{"formula": "low-k organosilicate glass (SiCOH) with a 1:1 CH3:Si ratio (Si₂₂C₂₂O₃₃H₆₆ supercell)", "case": "reaction Si-O + H2S → Si-SH + H-O of one molecule with one Si-O bond, cleavage of one 1.65 Å bond chosen for a low-lying product, between an attacked Si bonded to 3 O and 1 C and a leaving O bridging 2 Si at an angle of 128°", "xc": "transition-state theory on r2SCAN+rVV10", "remark": "not checked against measurements; the glass is a bond-switching model; rough, as the saddle's unstable mode wasn't resolved; no tunnelling or back reaction", "log10 of the frequency factor in s⁻¹ at 25 °C, zero-point term included": 11.5, "log10 rate coefficient (s⁻¹, molecule already at the bond, 400 °C)": -2.8, "common logarithm of the rate per bond in s⁻¹ at sorption equilibrium with 1 bar of gas at 400 °C": -8.7, "log10 of the frequency factor in s⁻¹ at 400 °C, zero-point term included": 11.6, "log10 rate coefficient (s⁻¹, molecule already at the bond, 900 °C)": 3.4, "common logarithm of the rate per bond in s⁻¹ at sorption equilibrium with 1 bar of gas at 900 °C": -2.8}
{"formula": "a-SiOCN (11 at.% H, Si₄₀O₄₀N₁₈C₁₀H₁₄ supercell)", "case": "reaction Si-C + HCl → Si-Cl + H-C of one molecule with one Si-C bond, one site picked for a low-lying TS, d(Si–C) = 1.98 Å, attacked Si bound to 3 O + 1 C, leaving C to 2 H + 2 Si, ∠Si–C–X = 101°, 102°, 140°", "xc": "transition-state theory on r2SCAN+rVV10", "remark": "not checked against measurements; the glass is a bond-switching model; a higher saddle may lie on the way; no tunnelling or back reaction", "log10 of the frequency factor in s⁻¹ at 25 °C, zero-point term included": 11.3, "log10 rate coefficient (s⁻¹, molecule already at the bond, 400 °C)": 7.9, "log10 of the frequency factor in s⁻¹ at 400 °C, zero-point term included": 12.0, "log10 rate coefficient (s⁻¹, molecule already at the bond, 900 °C)": 9.8, "log10 of the frequency factor in s⁻¹ at 900 °C, zero-point term included": 12.2}
{"formula": "non-crystalline GeSe₂", "case": "reaction Se-Se + H2S → Se-SH + H-Se of one molecule with one Se-Se bond, at one 2.36 Å bond picked as typical, with the attacked Se bonded to 1 Ge and 1 Se, and the leaving Se to 1 Se and 1 Ge at an angle of 101° to the bond", "xc": "transition-state theory on r2SCAN+rVV10", "remark": "not checked against measurements; a learned potential made the glass; other bonds change too; the highest of 2 saddles; a higher saddle may lie on the way; no tunnelling or back reaction", "log10 of the frequency factor in s⁻¹ at 900 °C, zero-point term included": 12.2}
{"formula": "organosilicate glass (SiCOH) with one methyl group to three Si (modelled as Si30C10O55H30)", "case": "reaction Si-O + HBr → Si-Br + H-O of one molecule with one Si-O bond, at one 1.65 Å bond picked for a low transition state, with the attacked Si bonded to 3 O and 1 C, and the leaving O to 2 Si at an angle of 122° to the bond", "xc": "transition-state theory on r2SCAN+rVV10", "remark": "not checked against measurements; the glass is a bond-switching model; rough, as the saddle's unstable mode wasn't resolved; no tunnelling or back reaction", "log10 of the frequency factor in s⁻¹ at 900 °C, zero-point term included": 11.4}
{"formula": "non-crystalline WO₃", "case": "reaction W-O + H2S → W-SH + H-O of one molecule with one W-O bond, scission of a representative 1.81 Å bond, with 4 O around the attacked tungsten and 2 W subtending 124° at the leaving oxygen", "xc": "transition-state theory on r2SCAN+rVV10", "remark": "not checked against measurements; a learned potential made the glass; its cells are open ones, with large voids; the attacked bond doesn't fully break; no tunnelling or back reaction", "log10 of the frequency factor in s⁻¹ at 25 °C, zero-point term included": 14.0, "log10 of the frequency factor in s⁻¹ at 400 °C, zero-point term included": 13.2, "log10 of the frequency factor in s⁻¹ at 900 °C, zero-point term included": 12.9}
{"formula": "organosilicate glass (SiCOH) with CH2 as a quarter of its bridges (modelled as Si32C16O48H32)", "case": "reaction Si-C + CH3OH → Si-OCH3 + H-C of one molecule with one Si-C bond, at one 1.85 Å bond picked as typical, with the attacked Si bonded to 2 O and 2 C, and the leaving C to 2 H and 2 Si at angles of 109°, 109° and 110° to the bond", "xc": "transition-state theory on r2SCAN+rVV10", "remark": "not checked against measurements; the glass is a bond-switching model; no tunnelling or back reaction", "log10 of the frequency factor in s⁻¹ at 900 °C, zero-point term included": 12.8}
{"formula": "non-crystalline GeS₂", "case": "reaction S-S + CH3OH → S-OCH3 + H-S of one molecule with one S-S bond, at one 2.06 Å bond picked as typical, with the attacked S bonded to 1 S and 1 Ge, and the leaving S to 2 S at an angle of 107° to the bond", "xc": "transition-state theory on r2SCAN+rVV10", "remark": "not checked against measurements; a learned potential made the glass; no tunnelling or back reaction", "log10 of the frequency factor in s⁻¹ at 25 °C, zero-point term included": 14.0, "log10 rate coefficient (s⁻¹, molecule already at the bond, 400 °C)": -13.4, "common logarithm of the rate per bond in s⁻¹ at sorption equilibrium with 1 bar of gas at 400 °C": -17.5, "log10 of the frequency factor in s⁻¹ at 400 °C, zero-point term included": 12.6, "log10 rate coefficient (s⁻¹, molecule already at the bond, 900 °C)": -2.7, "common logarithm of the rate per bond in s⁻¹ at sorption equilibrium with 1 bar of gas at 900 °C": -8.1}
{"formula": "a-SiO₂ with a low mass density", "case": "reaction Si-O + HCl → Si-Cl + H-O of one molecule with one Si-O bond, local geometry of one site selected for a low transition state: Si–O 1.62 Å, Si–O–Si 129°, 4 O nearest neighbours at the attacked Si, 2 Si at the leaving O", "xc": "transition-state theory on r2SCAN+rVV10", "remark": "not checked against measurements; the glass is a bond-switching model; the attacked bond doesn't fully break; no tunnelling or back reaction", "log10 of the frequency factor in s⁻¹ at 900 °C, zero-point term included": 11.6}
{"formula": "non-crystalline Hf₂Si₂O₅N₂", "case": "reaction Hf-N + HCl → Hf-Cl + H-N of one molecule with one Hf-N bond, one 2.12 Å bond picked for low TS energy, with 3 O and 2 N on the attacked Hf and 1 Si and 2 Hf on the leaving N, whose other bonds make 99° and 135° with the reacting bond", "xc": "transition-state theory on r2SCAN+rVV10", "remark": "not checked against measurements; a learned potential made the glass; the attacked bond doesn't fully break; no tunnelling or back reaction", "log10 of the frequency factor in s⁻¹ at 25 °C, zero-point term included": 13.6, "log10 of the frequency factor in s⁻¹ at 400 °C, zero-point term included": 13.0, "log10 of the frequency factor in s⁻¹ at 900 °C, zero-point term included": 12.8}
{"formula": "amorphous GeO2", "case": "reaction Ge-O + HCl → Ge-Cl + H-O of one molecule with one Ge-O bond, at one 1.74 Å bond picked for a low product, with the attacked Ge bonded to 4 O, and the leaving O to 2 Ge at an angle of 136° to the bond", "xc": "transition-state theory on r2SCAN+rVV10", "remark": "not checked against measurements; a learned potential made the glass; the attacked bond doesn't fully break; no tunnelling or back reaction", "log10 of the frequency factor in s⁻¹ at 900 °C, zero-point term included": 12.1}